Computed values

| Crystal | Method | Mean atomic volume [Å^3/atom] |
|---|---|---|
| B32 lithium aluminide | r2SCAN meta-GGA | 16 |